Computed values

DFT (r2SCAN) run on B₂Cs₂LaLiO₆ (Pbcm) finished: electron DOS effective mass = 1.1 mₑ, conduction band effective density of states Nc at room temperature = 2.8e+19 cm^-3, energy offset of the second conduction band from the first = 0.04 eV, hole effective mass = 3.2 mₑ, mdh* = 3.5 mₑ, 300 K effective density of valence-band states NV = 1.6e+20 cm^-3
DFT (r2SCAN) run on RbK₂TcO₄ (rubidium potassium technetium oxide) (I4̄2m) finished: C11 = 82.9 GPa, C12 = 28.2 GPa, C13 = 22.9 GPa, C33 = 32.7 GPa, C44 = 8.9 GPa, C66 = 7.5 GPa
r2SCAN+rVV10 run on BrCl₃Cs₂Pd (Amm2) finished: electron DOS effective mass = 2.7 mₑ, conduction band effective density of states Nc at room temperature = 1.1e+20 cm^-3, energy offset of the second conduction band from the first = 3.52 eV, hole effective mass = 10 mₑ, mdh* = 7.4 mₑ, 300 K effective density of valence-band states NV = 5e+20 cm^-3
DFT (r2SCAN) run on Sc-In compound ScIn₅ (Cmmm) finished: imaginary part of the dielectric constant due to interband transitions at 0.5 eV = 129, imaginary part of the dielectric constant due to interband transitions at 0.75 eV = 102, imaginary part of the dielectric constant due to interband transitions at 1 eV = 72, imaginary part of the dielectric constant due to interband transitions at 1.25 eV = 52, imaginary part of the dielectric constant due to interband transitions at 1.5 eV = 40, imaginary part of the dielectric constant due to interband transitions at 2 eV = 27
DFT (r2SCAN) run on Ni-Pt compound Ni₅Pt₃ (Cmmm) finished: magnetisation μ0M = 0.63 T, Fermi-level spin polarization = -71 %
hybrid DFT (HSE06) run on CaMnMo₂O₈ (calcium manganese molybdenum oxide) (I4̄m2) finished: size of the largest magnetic moment inside any manganese atomic sphere = 4.37 μ_B
r2SCAN shifted to the HSE06 gap run on Ba₂O₁₇P₆ (P2₁/c) finished: real part of the refractive index for E ∥ b at 589 nm = 1.48, index of refraction at 589 nm for light polarized 4° from the c-axis = 1.48, refractive index at 589 nm nearly normal to the bc plane = 1.51
r2SCAN+rVV10 run on Eu4AsSe3 (I4/mmm) finished: resistivity × MFP, worst axis = 50.1 ×10⁻¹⁶ Ω m², spin polarisation of the current = 100 %
DFT (r2SCAN) run on AsCuSiTi (P4/nmm) finished: mean Bader atomic volume of titanium = 10.1 Å3, mean Bader atomic volume of copper = 11.8 Å3, mean Bader atomic volume of silicon = 16.7 Å3, mean Bader atomic volume of arsenic = 19.7 Å3
r2SCAN+U+rVV10 run on TlCaMnCl₅ (thallium calcium manganese chloride) (C2/c) finished: calculated lowest direct bandgap = 4.68 eV, bandgap calculated with spin–orbit coupling (SOC) = 4.36 eV
r2SCAN+rVV10 run on C₁₂H₁₄N₂OS (P1̄) finished: bulk modulus = 12 GPa
DFT (r2SCAN) run on YPd6Zn5 (Cmmm) finished: formation energy from the elements = -0.62 eV atom⁻¹
DFT (r2SCAN) run on Sr₂Au₃Ga₄Si₂ (strontium gold gallium silicide) (Cmmm) finished: width of the hyperbolic frequency range = 0.00 eV, average interband dielectric loss factor ε″ over the 800–2500 nm band = 31
DFT (r2SCAN) run on Ca-Zr-Ir compound CaZrIr (P4/nmm) finished: Ca 3d projected DOS at the Fermi level (states/eV per Ca atom) = 0.65, Zr 4d projected DOS at the Fermi level (states/eV per Zr atom) = 1.54, Ir 5d projected DOS at the Fermi level (states/eV per Ir atom) = 0.41
hybrid DFT (HSE06) run on Li₂AgPtF₈ (lithium silver platinum fluoride) (Cmmm) finished: calculated lowest direct bandgap = 2.87 eV, bandgap calculated with spin–orbit coupling (SOC) = 2.80 eV
DFT (r2SCAN) run on AsCaO₃ (P1̄) finished: electron DOS effective mass = 3.7 mₑ, conduction band effective density of states Nc at room temperature = 1.8e+20 cm^-3, energy offset of the second conduction band from the first = 0.27 eV, hole effective mass = 4.5 mₑ, mdh* = 7.1 mₑ, 300 K effective density of valence-band states NV = 4.7e+20 cm^-3
DFT (r2SCAN) run on Mg₃NiSi₃ (magnesium nickel silicide) (C2/m) finished: absorption cross section per unit volume of a small sphere in water from 400 to 700 nm = 10 μm²/μm³, absorption cross section per unit volume of a small sphere in water from 700 to 1350 nm = 7.3 μm²/μm³
DFT (r2SCAN) run on NbMnPd4 (C2/m) finished: Mn quadrupolar coupling constant CQ (absolute value) = 18.1 MHz, highest ν_NQR(Mn) = 4.96 MHz
DFT (r2SCAN) run on HfTa2Ru3 (Cmmm) finished: formation energy from the elements = -0.50 eV atom⁻¹
r2SCAN+rVV10 run on Cs₂HgSiTe₄ (I4̄2m) finished: mean atomic volume = 37.5 A^3/atom
DFT (r2SCAN) run on Ca-Pt-In compound Ca₈Pt₂In (C2/m) finished: L* (CIELAB colour) = 81, CIE a* = 0.00, CIELAB b* (+ yellow, − blue) = 7, C* = 7
r2SCAN+rVV10 shifted to the HSE06 gap run on MgGeS3 (P21/c) finished: RI (long-wavelength limit) = 2.16, ε∞ = 4.66, RI at 589 nm = 2.24, long-wavelength refractive-index anisotropy = 0.040, refractive-index anisotropy at 589 nm = 0.040, Abbe number = 19
r2SCAN+rVV10 run on Br₅ClCs₂Ta (I4mm) finished: electric field gradient (EFG) Vzz at cesium nuclei = -2.03 ×10²¹ V/m², EFG asymmetry parameter η at the Cs site = 0.66, Cs quadrupolar coupling constant CQ (absolute value) = 0.169 MHz, highest ν_NQR(Cs) = 0.034 MHz, electric field gradient (EFG) Vzz at tantalum nuclei = 16.3 ×10²¹ V/m², EFG asymmetry parameter η at the Ta site = 0.00
r2SCAN+rVV10 run on C8H12N2S4 (P21/c) finished: average QTAIM charge of C = 0.16 e, average QTAIM charge of H = 0.07 e, average QTAIM charge of N = -1.24 e, average QTAIM charge of S = 0.09 e